DFT results

* the aqueous cleavage of the W-O bond of WO2(OH)-OWO2OH (a cluster model of WO3) by HF2⁻, 6 further explicit waters, etchant at 1 mol/L, a path on which the metal first binds the new group: ωB97M-V/SMD//B3LYP-D4 (remark: this method missed its lab check; includes the metal's uptake of water; the metal may hold too few waters; forms with a further bridge, which can be much lower, were left out) electronic energy of the reactant complex relative to the separated reactants -157.0 kJ/mol, electronic energy of the first transition state relative to the separated reactants (W-F forms and H transfer) -128.2 kJ/mol, electronic energy of the first intermediate relative to the separated reactants (with the bond whole and a new group other than water on the metal) -166.9 kJ/mol, electronic energy of the second transition state relative to the separated reactants (W-F forms and H transfer) -135.2 kJ/mol, electronic energy of the second intermediate relative to the separated reactants (with the bond whole and a new group other than water on the metal) -191.2 kJ/mol, electronic energy of the third transition state relative to the separated reactants (W-O breaks) -130.7 kJ/mol
* oxidative reaction of the HO₂⁻ ion with the Ge–Ge linkage of GeH₂(GeH₃)–GeH₃ (a molecular model of germanium) in aqueous medium, 1 further explicit water, etchant at 1 mol/L, one-step oxidation: ωB97M-V/SMD//B3LYP-D4 (remark: this method missed its lab check; with so few waters the separated reactants lie too high, so the etchant seems too reactive) electronic energy of the reactant complex relative to the separated reactants -19.0 kJ/mol, electronic energy of the transition state relative to the separated reactants (2 Ge-O bonds form, Ge-Ge breaks and O-O breaks) 65.1 kJ/mol, electronic energy of the product complex relative to the separated reactants -370.3 kJ/mol
* Sn-O bond breaking by acid hydrolysis (H₃O⁺, aqueous) in the Sn(OH)-OSnOH cluster model of SnO, 3 further explicit waters, etchant at 1 mol/L, hydrolysis: ωB97M-V/SMD//B3LYP-D4 (remark: this method missed its lab check; includes the metal's uptake of water; the metal may hold too few waters; forms with a further bridge, which can be much lower, were left out) electronic energy of the reactant complex relative to the separated reactants -183.1 kJ/mol, electronic energy of the product complex relative to the separated reactants -162.8 kJ/mol
* ClO⁻-mediated Si–H bond oxidation of the SiGe model cluster SiH₂(GeH₃)–H in aqueous solution, 3 further explicit waters, etchant at 1 mol/L, multistep oxidation: ωB97M-V/SMD//B3LYP-D4 (remark: this method missed its lab check) electronic energy of the reactant complex relative to the separated reactants -21.7 kJ/mol, electronic energy of the first transition state relative to the separated reactants (Si-O forms) -18.7 kJ/mol, electronic energy of the intermediate relative to the separated reactants (adduct) -21.7 kJ/mol, electronic energy of the second transition state relative to the separated reactants (H-O forms, Si-H breaks and O-Cl breaks) 45.1 kJ/mol, electronic energy of the product complex relative to the separated reactants -443.6 kJ/mol
* aqueous Si-O scission with H₃PO₄ as the etching species (Si(OH)₃-OSi(OH)₂F cluster for SiO₂), 3 further explicit waters, etchant at 1 mol/L, associative path: ωB97M-V/SMD//B3LYP-D4 (remark: this method missed its lab check) electronic energy of the reactant complex relative to the separated reactants -71.8 kJ/mol, electronic energy of the first transition state relative to the separated reactants (Si-O forms and 2 H transfers) -20.5 kJ/mol, electronic energy of the first intermediate relative to the separated reactants (adduct) -47.3 kJ/mol, electronic energy of the second transition state relative to the separated reactants (H transfer) -25.4 kJ/mol, electronic energy of the second intermediate relative to the separated reactants (adduct) -33.2 kJ/mol, electronic energy of the third transition state relative to the separated reactants (Si-O breaks and H transfer) -4.2 kJ/mol
* aqueous cleavage of the Si-O bond of Si(CH=CH2)(CH3)2-OSiH3 (a cluster model of a silylated oxide or low-k film) by HF, 3 further explicit waters, etchant at 1 mol/L, associative path: ωB97M-V/SMD//B3LYP-D4 (remark: this method missed its lab check) electronic energy of the reactant complex relative to the separated reactants -27.4 kJ/mol, electronic energy of the first transition state relative to the separated reactants (Si-F forms and 2 H transfers) 39.0 kJ/mol, electronic energy of the intermediate relative to the separated reactants (adduct) 34.5 kJ/mol, electronic energy of the second transition state relative to the separated reactants (Si-O breaks and 2 H transfers) 35.1 kJ/mol, electronic energy of the product complex relative to the separated reactants -37.1 kJ/mol
* aqueous hydrolysis of the silicon–nitrogen bond by H2O in silicon nitride modeled as the SiF₃-NHSiH₃ cluster, 6 further explicit waters, in pure water, associative path: ωB97M-V/SMD//B3LYP-D4 (remark: this method missed its lab check) electronic energy of the reactant complex relative to the separated reactants -24.6 kJ/mol, electronic energy of the first intermediate relative to the separated reactants (adduct) -59.4 kJ/mol, electronic energy of the second transition state relative to the separated reactants (H transfer) -50.0 kJ/mol, electronic energy of the second intermediate relative to the separated reactants (adduct) -87.2 kJ/mol, electronic energy of the product complex relative to the separated reactants -112.5 kJ/mol
* H₃O⁺-assisted aqueous reaction of HF with the low-k SiOCH model cluster Si(OH)₂F-CH₃ that breaks the Si–C bond, 3 further explicit waters, etchant at 1 mol/L, its parts already together, associative path: ωB97M-V/SMD//B3LYP-D4 (remark: this method missed its lab check) electronic energy of the reactant complex relative to the separated reactants -35.6 kJ/mol, electronic energy of the first transition state relative to the separated reactants (Si-F forms and H transfer) -15.8 kJ/mol, electronic energy of the intermediate relative to the separated reactants (adduct) -32.0 kJ/mol, electronic energy of the second transition state relative to the separated reactants (Si-C breaks and H transfer) 81.8 kJ/mol, electronic energy of the product complex relative to the separated reactants -132.8 kJ/mol
* aqueous HF-assisted peracetic acid oxidation of the Ge-H bond of GeH(SiH₃)₂-H, a cluster model for SiGe, 3 further explicit waters, etchant at 1 mol/L, its parts already together, one-step oxidation: ωB97M-V/SMD//B3LYP-D4 (remark: this method missed its lab check) electronic energy of the reactant complex relative to the separated reactants -23.3 kJ/mol, electronic energy of the product complex relative to the separated reactants -392.6 kJ/mol
* F⁻-mediated splitting of SiF₃-OSiH₃ (SiO₂ model cluster) at its Si–O bond under aqueous conditions, 1 further explicit water, etchant at 1 mol/L, associative path: ωB97M-V/SMD//B3LYP-D4 (remark: this method missed its lab check; with so few waters the separated reactants lie too high, so the etchant seems too reactive) electronic energy of the reactant complex relative to the separated reactants -10.4 kJ/mol, electronic energy of the first intermediate relative to the separated reactants (adduct) -101.8 kJ/mol, electronic energy of the second transition state relative to the separated reactants (Si-F forms and H transfer) -36.6 kJ/mol, electronic energy of the second intermediate relative to the separated reactants (adduct) -119.3 kJ/mol, electronic energy of the third transition state relative to the separated reactants (H transfer) -50.6 kJ/mol, electronic energy of the third intermediate relative to the separated reactants (adduct) -93.1 kJ/mol
* reaction of H₂SO₅ with SiF₂-Si in aqueous solution (Si-Si bond oxidation, (100)-like edge of a Si10 cage cluster capped with H), 3 further explicit waters, etchant at 1 mol/L, its parts already together, multistep oxidation: ωB97M-V/SMD//B3LYP-D4 (remark: this method missed its lab check) electronic energy of the reactant complex relative to the separated reactants -26.5 kJ/mol, electronic energy of the first transition state relative to the separated reactants (Si-O forms and H transfer) 12.5 kJ/mol, electronic energy of the intermediate relative to the separated reactants (adduct) -4.7 kJ/mol, electronic energy of the second transition state relative to the separated reactants (Si-O forms, Si-Si breaks, O-O breaks and H transfer) 19.2 kJ/mol, electronic energy of the product complex relative to the separated reactants -564.0 kJ/mol
* reaction in water in which HF, acting with HCl, cleaves the Si–O bond of a Si(OSiH₃)(OH)₂-OH cluster used to model SiO₂, 3 further explicit waters, etchant at 1 mol/L, its parts already together, associative path: ωB97M-V/SMD//B3LYP-D4 (remark: this method missed its lab check) electronic energy of the reactant complex relative to the separated reactants -49.2 kJ/mol, electronic energy of the first transition state relative to the separated reactants (Si-F forms and 3 H transfers) -11.7 kJ/mol, electronic energy of the first intermediate relative to the separated reactants (adduct) -64.4 kJ/mol, electronic energy of the second intermediate relative to the separated reactants (adduct) -64.1 kJ/mol, electronic energy of the second transition state relative to the separated reactants (Si-O breaks) -60.7 kJ/mol, electronic energy of the product complex relative to the separated reactants -84.1 kJ/mol
* Ti-N bond cleavage of TiF₃-NH₂ by aqueous HO₂⁻ with retention of its O-O bond, as a cluster model of the oxidised surface of a nitride of Ti, 3 further explicit waters, etchant at 1 mol/L, a path on which the metal first binds the new group: ωB97M-V/SMD//B3LYP-D4 (remark: this method missed its lab check; includes the metal's uptake of water; the metal may hold too few waters) electronic energy of the reactant complex relative to the separated reactants -232.3 kJ/mol, electronic energy of the first transition state relative to the separated reactants (Ti-O forms) -195.8 kJ/mol, electronic energy of the intermediate relative to the separated reactants (with the bond whole and a new group other than water on the metal) -215.5 kJ/mol, electronic energy of the second transition state relative to the separated reactants (Ti-N breaks) -190.1 kJ/mol, electronic energy of the product complex relative to the separated reactants -245.4 kJ/mol
* the aqueous oxidation of the Si-Ge bond of SiH2(GeH3)-GeH3 (a cluster model of SiGe) by H2O2, no further explicit waters, etchant at 1 mol/L, one-step oxidation: ωB97M-V/SMD//B3LYP-D4 (remark: this method missed its lab check) electronic energy of the reactant complex relative to the separated reactants -14.3 kJ/mol, electronic energy of the transition state relative to the separated reactants (Si-O forms, Ge-O forms, Si-Ge breaks and O-O breaks) 117.9 kJ/mol, electronic energy of the product complex relative to the separated reactants -448.1 kJ/mol
* joint attack of HF and H₃O⁺ on SiF₃-OGa(OH)₂(H₂O) (a cluster representing gallium silicate) that breaks the Si–O bond in water, 3 further explicit waters, etchant at 1 mol/L, its parts already together, associative path: ωB97M-V/SMD//B3LYP-D4 (remark: this method missed its lab check; includes the metal's uptake of water; the metal may hold too few waters; forms with a further bridge, which can be much lower, were left out) electronic energy of the reactant complex relative to the separated reactants -140.7 kJ/mol, electronic energy of the first transition state relative to the separated reactants (Si-F forms) -123.5 kJ/mol, electronic energy of the first intermediate relative to the separated reactants (adduct) -149.7 kJ/mol, electronic energy of the second transition state relative to the separated reactants (2 H transfers) -109.6 kJ/mol, electronic energy of the second intermediate relative to the separated reactants (adduct) -138.2 kJ/mol, electronic energy of the third transition state relative to the separated reactants (Si-O forms and H transfer) -123.6 kJ/mol
* Hf-O bond scission of Hf(OSiH₃)₂(OH)-OSiH₃ by water in aqueous solution, as a cluster model of Hf silicate, 3 further explicit waters, in pure water, hydrolysis: ωB97M-V/SMD//B3LYP-D4 (remark: this method missed its lab check; includes the metal's uptake of water; the metal may hold too few waters; forms with a further bridge, which can be much lower, were left out) electronic energy of the reactant complex relative to the separated reactants -109.3 kJ/mol, electronic energy of the transition state relative to the separated reactants (Hf-O breaks) -52.6 kJ/mol, electronic energy of the product complex relative to the separated reactants -76.0 kJ/mol
* hydrolytic cleavage of the Si-C linkage of Si(OH)₃-CH₂F by H₃O⁺(aq) (cluster model, low-k film as deposited or plasma-treated), 3 further explicit waters, etchant at 1 mol/L, associative path: ωB97M-V/SMD//B3LYP-D4 (remark: this method missed its lab check; probably too high, as the hydronium must stay beside the bond) electronic energy of the reactant complex relative to the separated reactants -40.3 kJ/mol, electronic energy of the first transition state relative to the separated reactants (Si-O forms) 1.0 kJ/mol, electronic energy of the intermediate relative to the separated reactants (adduct) -11.1 kJ/mol, electronic energy of the second transition state relative to the separated reactants (Si-C breaks and 2 H transfers) 135.5 kJ/mol, electronic energy of the product complex relative to the separated reactants -138.3 kJ/mol
* Si–H oxidation in SiH₂(GeH₃)–H (SiGe cluster model) by H₂SO₅(aq), 3 further explicit waters, etchant at 1 mol/L, its parts already together, one-step oxidation: ωB97M-V/SMD//B3LYP-D4 (remark: this method missed its lab check) electronic energy of the reactant complex relative to the separated reactants -16.2 kJ/mol, electronic energy of the product complex relative to the separated reactants -459.9 kJ/mol
* the aqueous cleavage of the Si-O bond of Si(CH3)(OH)2-OSiH3 (a cluster model of a low-k organosilicate) by HF, 4 further explicit waters, etchant at 1 mol/L, associative path: ωB97M-V/SMD//B3LYP-D4 (remark: this method missed its lab check) electronic energy of the reactant complex relative to the separated reactants -45.3 kJ/mol, electronic energy of the first transition state relative to the separated reactants (Si-F forms) -1.3 kJ/mol, electronic energy of the first intermediate relative to the separated reactants (adduct) -19.6 kJ/mol, electronic energy of the second transition state relative to the separated reactants (H transfer) -16.6 kJ/mol, electronic energy of the second intermediate relative to the separated reactants (adduct) -24.2 kJ/mol, electronic energy of the third transition state relative to the separated reactants (Si-O breaks) -21.1 kJ/mol
* aqueous cleavage of the Si-O bond of Si(OH)-O at a corner of the cube Si8O12, whose other corners bear H (a cluster model of SiO2) by HF2⁻, 3 further explicit waters, etchant at 1 mol/L, associative path: ωB97M-V/SMD//B3LYP-D4 (remark: this method missed its lab check) electronic energy of the reactant complex relative to the separated reactants -42.9 kJ/mol, electronic energy of the first transition state relative to the separated reactants (Si-F forms) -17.3 kJ/mol, electronic energy of the intermediate relative to the separated reactants (adduct) -37.0 kJ/mol, electronic energy of the second transition state relative to the separated reactants (Si-O breaks and H transfer) -17.1 kJ/mol, electronic energy of the product complex relative to the separated reactants -52.2 kJ/mol
* the aqueous cleavage of the Si-N bond of Si(NHSiH3)(OH)2-NHSiH3 (a cluster model of silicon nitride) by H2PO4⁻, 3 further explicit waters, etchant at 1 mol/L, associative path: ωB97M-V/SMD//B3LYP-D4 (remark: this method missed its lab check) electronic energy of the reactant complex relative to the separated reactants -54.6 kJ/mol, electronic energy of the first transition state relative to the separated reactants (Si-O forms) -20.0 kJ/mol, electronic energy of the intermediate relative to the separated reactants (adduct) -77.3 kJ/mol, electronic energy of the second transition state relative to the separated reactants (Si-N breaks) -62.7 kJ/mol, electronic energy of the product complex relative to the separated reactants -98.8 kJ/mol
* cleavage of the Si–O bond in Si(OH)F₂-OH by HF in combination with HCl, in aqueous solution, 3 further explicit waters, etchant at 1 mol/L, its parts already together, associative path: ωB97M-V/SMD//B3LYP-D4 (remark: this method missed its lab check) electronic energy of the reactant complex relative to the separated reactants -41.5 kJ/mol, electronic energy of the first transition state relative to the separated reactants (Si-F forms and H transfer) -23.3 kJ/mol, electronic energy of the first intermediate relative to the separated reactants (adduct) -69.9 kJ/mol, electronic energy of the second transition state relative to the separated reactants (H transfer) -44.6 kJ/mol, electronic energy of the second intermediate relative to the separated reactants (adduct) -70.5 kJ/mol, electronic energy of the third transition state relative to the separated reactants (Si-O breaks) -46.7 kJ/mol
* splitting of the Si–N linkage of Si(NHSiH₃)(NH₂)₂-NH₂ (a molecular model of silicon nitride) by a pair of HF molecules in aqueous media, 3 further explicit waters, etchant at 1 mol/L, its parts already together, associative path: ωB97M-V/SMD//B3LYP-D4 (remark: this method missed its lab check) electronic energy of the reactant complex relative to the separated reactants -79.2 kJ/mol, electronic energy of the first transition state relative to the separated reactants (Si-F forms) -58.1 kJ/mol, electronic energy of the first intermediate relative to the separated reactants (adduct) -130.4 kJ/mol, electronic energy of the second intermediate relative to the separated reactants (adduct) -130.2 kJ/mol, electronic energy of the second transition state relative to the separated reactants (2 H transfers) -120.7 kJ/mol, electronic energy of the third intermediate relative to the separated reactants (adduct) -161.3 kJ/mol
* aqueous-phase Si-O bond breaking of the silylated oxide or low-k film cluster model Si(CH₂CH₂CF₃)(CH₃)₂-OSiH₃ by HF and H₃O⁺ together, 3 further explicit waters, etchant at 1 mol/L, its parts already together, direct path with no adduct: ωB97M-V/SMD//B3LYP-D4 (remark: this method missed its lab check) electronic energy of the reactant complex relative to the separated reactants -38.0 kJ/mol, electronic energy of the transition state relative to the separated reactants (Si-F forms, Si-O breaks and 3 H transfers) 19.1 kJ/mol, electronic energy of the product complex relative to the separated reactants -50.5 kJ/mol